BaTbMgFeO5 in P4mm by HSE → V/N 12.8 A^3/atom
AgCuMgSiTe4 in Pc by a search for surface states (r2SCAN+rVV10) → computed energy range of the band gap covered by surface states 0.08 eV, computed extent of occupied surface states into the band gap 0.08 eV, computed extension of empty surface states into the gap from the conduction band edge 0.00 eV
Ta14N14H in P-6 by r²SCAN → V/N 10.8 A^3/atom
MoSe4 in P4/mcc by r2SCAN+rVV10 → ρ 6.15 g/cc, formation energy with respect to competing phases 182 meV atom⁻¹, cohesive energy Ec 3.61 eV per atom, electronic density of states at the Fermi level N(EF) 0.25 per eV per atom
Hf4AsN4Te in P6_3/mmc by r²SCAN → computed electronic band gap 0.00 eV
HgHfN2 in R-3m by HSE → computed Eg (direct) 2.42 eV
ZnB2O4 in I-4, (112) surface plane by r²SCAN → surface energy γ 1.19 J/m²
Pa2ZrN3 in P-3m1 by r²SCAN → heat of formation -1.82 eV per atom
ordered Ga0.75Al0.25N in Cmc2_1 by r2SCAN+rVV10 → elastic shear modulus 118 GPa, E 296 GPa
Ti7WRu6 in R-3, (4-3-11) surface plane by r²SCAN → surface energy γ 3.04 J/m²
CuHgI3 in C222_1 by r2SCAN+rVV10 → magnetization M 0.00 Bohr magnetons per atom
CsRuIrSi2 in I-4m2 by r²SCAN → elastic shear modulus 30 GPa, E 74 GPa
GdYBi16As6Te18 in P1 by r2SCAN+rVV10 → heat of formation -0.28 eV per atom
NaAgSiS3 in C222_1 by r2SCAN+rVV10 → ρ 3.24 g/cc, formation energy with respect to competing phases 30 meV atom⁻¹, cohesive energy Ec 3.86 eV per atom
Cs2Sb3As3Te in P-1 by r2SCAN+rVV10 → magnetization M 0.00 Bohr magnetons per atom
MgRh3B in Pm-3m, (210) surface by r2SCAN+rVV10 → vacuum work function 4.50 eV
RbNaLiTlF6 in P2_1 by r²SCAN → elastic shear modulus 18 GPa, E 46 GPa
LiSr3NH4 in I4/mcm by r²SCAN → elastic shear modulus 22 GPa, E 56 GPa
Al7CrO12 in R-3 by r²SCAN → largest atomic magnetic moment 2.39 Bohr magnetons, volume magnetization μ0M 0.00 T, energy by which FM order is favored over the best competing order -2 meV per magnetic atom
Rb8Hg2Al5VTe16 in P-42m, Cu_i center by r2SCAN+rVV10 → Cu–host binding energy for a single guest atom -0.04 eV, lattice volume expansion due to a single copper interstitial 5.7 Å3, change in total magnetization of the cell upon insertion of one Cu atom 1 Bohr magnetons
BaAuI in Pnma by r2SCAN+rVV10 → V/N 35.0 A^3/atom
L12 Ni3Si, (111) surface plane by RPBE → N adsorption energy (RPBE) 0.51 eV, O adsorption energy (RPBE) 0.22 eV, ΔE_N* − ΔE_O* (RPBE) 0.29 eV
Co5Ni7 in Cmmm by r²SCAN → ρ 9.24 g/cc, formation energy with respect to competing phases 19 meV atom⁻¹, cohesive energy Ec 4.66 eV per atom, electronic density of states at the Fermi level N(EF) 0.79 per eV per atom
Hf3CO in R3m by r²SCAN → V/N 14.3 A^3/atom